r2SCAN+rVV10 gives the reaction GeH3CH3(g) → GeH2CH3* + H* (dissociative adsorption; GeH2CH3 goes to the Ge rest atom and H to the Ge adatom) at an adatom and the nearest rest atom (bare Ge and bare Ge) on unpassivated Ge(111)-2×2 surface with germanium adatoms (A = 1.66 nm² per surface cell) a TS distance between the two Ge atoms that become bonded of 2.75 angstrom, a transition-state interatomic distance of the H–Ge bond made in the reaction of 1.90 angstrom, a d(Ge–H) at the TS (bond cleaved) of 1.79 angstrom and a lower bound on the imaginary frequency of the transition state of 169 cm-1.